Simulation summary

Calculations on ZrGe2O6 (space group R3, #146) (non-spin-polarized) with r2SCAN+rVV10 yield a cell volume per atom of 11 A^3/atom.

With r2SCAN, we obtain for RuRhAs2 (space group Pmn21, #31) a total magnetic moment per atom of 0.0 Bohr magnetons per atom.